{"compound": "KBaMo6Te6", "space_group": "P-6", "method": "HSE06", "formation energy from the elements [eV per atom]": -0.7}
{"compound": "RbLaS2", "space_group": "R-3m", "method": "PBEsol+D3", "hole effective mass m_h* harmonically averaged over directions [m_0]": 0.724, "Voigt–Reuss–Hill shear modulus [GPa]": 23.33, "polycrystalline Young's modulus (Hill) [GPa]": 58.65, "C11 [GPa]": 78.08, "C12 [GPa]": 24.05}